DFT results

## C-for-O substitution with H introduced near the bixbyite In$_2$O$_3$(001)/amorphous Al$_2$O$_3$ heterointerface, 0.4 Å from interface 1 on the amorphous Al$_2$O$_3$ side
hybrid DFT (HSE06) results
remark: one site in one model; not checked against measurements
dissociation energy for release of a free H atom, defect charge q = -1 in both initial and final states: 4.32 eV

## Si dangling bond (backed by three O) with added H near the interface of SiO2 on Si(001) under 1.5% biaxial compression, 3.3 Å from interface 2 on the amorphous SiO$_2$ side
HISS results
remark: one site in one model; a lower structure may be missing; the same calculation in HSE06 missed its lab check
dissociation energy for release of a free H atom, defect charge q = 0 in both initial and final states: 4.32 eV
energy gained on binding a free hydrogen atom when the Fermi level lies at the valence band maximum of silicon: 4.13 eV
binding energy E$_b$ with respect to a free H atom (E$_F$ at Si mid-gap, E$_b$ > 0 if bound): 4.32 eV
binding energy relative to an isolated H atom with the Fermi level at the Si conduction band minimum (positive = bound): 4.32 eV